## SrCa₂Al, thin film exposing the (110) face, thickness: approx. 8 Å, indexing: ordered cell, substitution: La for outermost Ca
DFT (PBEsol) results
mean nearest-neighbour distance: 3.250 angstrom
height difference Δz between the highest and lowest atoms: 5.778 angstrom
separation between a replacement atom and the closest atom in the rest of the thin film: 3.157 angstrom

## Na₂TlFeO₄ [P2/m, No. 10], point defect V(O)⁰ (6-fold site), 32 atoms per supercell, pure elements as reference
r2SCAN+rVV10 results
formation energy: 2.71 eV

## SrZrAs2O8 [C2/m], Si substituting for As, 1 in 6
r2SCAN+D3(BJ) results
net magnetic moment of the simulation cell (spin only): 1 μ_B
largest single-site spin moment (m_max): 0.651 μ_B

## Mg2C3 [C2/m]
r2SCAN+D3(BJ) results
computed band-gap energy: 1.92 eV

## Au₄CuGa, thin film exposing the (010) face, ~11 Å thick ({001} of the parent tetragonal lattice), outermost Au replaced by Pd
HSE06 hybrid DFT results
remark: doubtful
density of states N(E) averaged over approximately EF ± 0.2 eV: 0.387 states/eV per atom

## La4AgZn2Al [R-3m], Sn substituting for Al, 1 in 4
HSE06 hybrid DFT results
density of states N(E) averaged over approximately EF ± 0.4 eV: 0.790 states/eV per atom

## TiSe2 [C2/m], Nb substituting for Ti, 1 in 12
optPBE-vdW results
remark: doubtful: it includes the strain energy of another functional's geometry
substitution energy E_sub: 1.00 eV

## La₃AgO₆ [P2/m, No. 10]
DFT (PBEsol) results
softest optical mode frequency at q = 0 (negative if unstable): 55.98 1/cm

## cubic CsCdCl3 [Pm-3m], neutral Cs vacancy, 35-atom cell
r2SCAN meta-GGA results
mean radial displacement of the defect's first coordination shell (positive outward): 0.086 angstrom
maximum host-atom displacement Δr_max: 0.105 angstrom

## LaRuCoB₂ [I4̄m2, No. 119], point defect B(Ru)⁰, 25 atoms per supercell, pure elements as reference
DFT (PBEsol) results
formation energy: 2.23 eV

## TiPt2 [Immm], (010) surface, 11.3 Å film
r2SCAN meta-GGA results
γ_surf: 2.69 J m⁻²

## TiSn2O6 [P42/mnm]
r2SCAN meta-GGA results
lattice parameter a: 4.704 angstrom
lattice parameter c: 9.383 angstrom

## BaIr₄Si₄ [I4/m, No. 87], point defect Sb(Si), site fraction 1/12
DFT-LDA results
density of states N(E) averaged over approximately EF ± 0.4 eV: 0.298 states/eV per atom

## NbSiSe [P4/nmm, No. 129], ultrathin sheet, 2L
r2SCAN+D3(BJ) results
density of states N(E) averaged over approximately EF ± 0.2 eV: 0.379 states/eV per atom

## Hf₅Co₄Zn [P4/mmm, No. 123], (110) surface, 4.4-Å-thick slab
r2SCAN meta-GGA results
computed band-gap energy: 0.00 eV

## moly disilicide, thin film exposing the (001) face, ~8 Å thick, outermost Si replaced by Al
DFT (PBEsol) results
electron work function: 3.38 eV